When AgAuF4 (I4/mcm) (+1% biaxial strain in the (001) plane) is calculated with r²SCAN, the calculated smallest direct gap is 1.137 eV.
We ran PET-OMAD-S (machine-learned potential) on TiHf₂Si₆ (C222) and found that its average volume per atom is 15.2 Å³/atom.
When CuAgCl₂ (P4/mmm) (on the lattice of NaAgCl2) is calculated with LDA (remark: doubtful), the electronic DOS in a window of about ±0.2 eV centered on the Fermi energy is 0.059 states/eV per atom.
Experiment gives unstrained Ga2O3 (α (corundum type), R-3c) a = 4.979, c = 13.429 Å (297 K, X-ray diffraction). Experiment gives unstrained Ga2O3 (α (corundum), R-3c) a density of 6.4762 g/cm³ (297 K, X-ray density). When corundum-type gallium sesquioxide (-1.5% uniaxial strain along [1-100]) is calculated with PBEsol, the a-axis lattice constant is 4.957 Å, the c-axis lattice parameter is 13.51 Å, the density ρ is 6.430 g/cm^3, the mean distance to the closest neighbouring atom is 1.922 Å, the shortest O–X distance (X in the first shell) is 1.920 Å and the longest center-to-vertex distance in the O coordination polyhedron is 2.091 Å.
We ran PBEsol on Pd2InSb (Pmn21) and found that its formation energy per atom is -0.49 eV/atom.
We ran HSE06@PBE on a sheet of GeBi2Se2Te2 (remark: doubtful) and found that its electron affinity (EA) is 5.49 eV.
When BaCo₉As₃P₂ (P6₃/mmc) is calculated with PBE, the formation energy per atom is -0.40 eV/atom.
We ran PET-OMAD-S (machine-learned potential) on Na₂ZrWS₄ (P-6m2) and found that its formation energy per atom is -1.11 eV/atom.
When ScNb₂VB₄ (P1) (P1 order with 50% unlike pairs) is calculated with r²SCAN+rVV10, the formation energy per atom is -0.74 eV/atom.
When HfZr2O6 (Immm) (at 4.5 GPa) is calculated with PBEsol (remark: doubtful), the hole effective mass mh* harmonically averaged over directions is 0.697 m0.
We ran PET-MAD-S 1.6 (machine-learned potential) on HfSiC₂ (R3m) and found that its average volume per atom is 13.1 Å³/atom.
We ran PBEsol on NaYSi₂O₆ (P4/mmm) (at 4 GPa) and found that its a-axis lattice constant is 3.529 Å, its c-axis lattice parameter is 7.141 Å, its density ρ is 4.929 g/cm^3 and its mean distance to the closest neighbouring atom is 1.900 Å.